Simulation summary

Formula	Space group	System	lab value	Functional	Remark	Result
CaNi₂P₂O₈	R-3	neutral Ca vacancy, 52-atom cell, chemical potentials of the pure elements	-	WC	doubtful: it includes the strain energy of another functional's geometry	defect formation energy 8.11 eV
MgTa2O6	P42/mnm	Ag substituting for Mg, 1 in 4	-	GGA-PBEsol	doubtful	net spin moment of the cell 0.333 μB; largest spin moment on one atom 0.155 μB
lutetium polonide(110)	Fm-3m	13.0 Å thick layer	-	r2SCAN+SOC	doubtful: it includes the strain energy of another functional's geometry	surface energy 0.46 J/m²
NiAu₅	-	(100) surface slab, ~13 Å thick ({100} of the parent tetragonal lattice), outermost Au replaced by Ag	-	GGA-PBEsol	-	mean distance to the nearest neighbour 2.686 Å; height between the outermost atoms 11.46 Å; distance from a replaced site to the nearest atom of the rest of the film 2.631 Å
L12 MnNi₃	Pm-3m	-	ordered moment = 3.18 μB (Cu3Au type, ordered, for Mn, 298 K, neutron diffraction)	vdW-DF	-	density of states within about 0.2 eV of the Fermi level 1.030 states/eV per atom; mean Fermi velocity 2.355 10⁵ m/s; spin polarisation near the Fermi level 8.66 %; largest spin moment on one atom 3.154 μB
Ga₈PAs₇	P2	Al incorporated on the Ga sublattice (site 3 of 4), 1/16 substitution	-	HSE	-	calculated widest gap near the Fermi level 1.616 eV; calculated gap between filled and empty levels 1.616 eV
Ca3Pd9B2Ge	P-3	Cd substituting for Ca (12-fold site), 1 in 9	-	GGA-PBEsol	-	density of states within about 0.4 eV of the Fermi level 0.335 states/eV per atom
Pb₃SnO₆(11-20)	R-3	11.9 Å thick layer	-	GGA-PBEsol	doubtful: this method may have relaxed the cell to another structure than the given one	surface energy 0.80 J/m²
PoGa₂Se₄	I4/m	-	-	PET-MAD-S 1.6 (machine-learned potential)	-	volume 27.3 Å³ per atom
Ca₂MgO₃(100)	Immm	9.7 Å thick layer	-	MS-PBEl	-	calculated smallest direct gap 2.280 eV
ScInAlN₃	P2/m	Pb incorporated on the Al sublattice, 1/4 substitution	-	LDA	doubtful: it includes the strain energy of another functional's geometry	substitution energy 5.00 eV
Mg4Zr5	I4/mmm	neutral Zr vacancy (next to 6 Mg and 6 Zr), 27-atom cell, Zr-rich	-	HSE	doubtful: it includes the strain energy of another functional's geometry	defect formation energy 1.53 eV
HfZrSSe₃	Cm	2D slab, 2L	-	mBEEF	doubtful	electron affinity 5.30 eV
Hf₅Se₄	I4/m	S incorporated on the Se sublattice, 1/12 substitution	-	r²SCAN	-	substitution energy -0.42 eV
Li₃YAs₂(10-10)	P-3m1	10.9 Å thick layer	-	r2SCAN+SOC	-	calculated band gap 0.50 eV
PtAu3	Pmmm	(110) surface, 11.6 Å film	-	GGA-PBEsol	-	work function 5.47 eV
Hf₃Zr₄CN₆	P1	O incorporated on the N sublattice (site 1 of 6), 1/12 substitution	-	mBEEF	doubtful: it includes the strain energy of another functional's geometry	substitution energy -1.31 eV
Nb₂MoNi(110)	P4/mmm	6.8 Å thick layer	-	MACE-MPA-0 (machine-learned potential)	-	surface energy 2.12 J/m²
BaMgS₂(001)	Pnma	20.7 Å thick layer	-	r²SCAN	-	ionization potential 5.91 eV
Pt₂S₃Se	C2/m	2D slab, 2L	-	OFR2	-	mean electron mass 0.50 electron masses
stannite copper cadmium germanium selenide(100)	-	8.6 Å thick layer	-	r²SCAN	-	surface energy 0.72 J/m²
Au5Ag	P4/mmm	neutral Au vacancy (site 3 of 3), 24-atom cell	-	r²SCAN	-	mean outward shift of the defect site's first shell of neighbours -0.036 Å; largest shift of a host atom 0.064 Å
La₈Co₃Pd	R-3m	-	-	GGA-PBEsol	-	energy of formation -0.16 eV per atom
Sr₂Cu(010)	Pnma	8.6 Å thick layer	-	GGA-PBEsol	-	surface energy 0.58 J/m²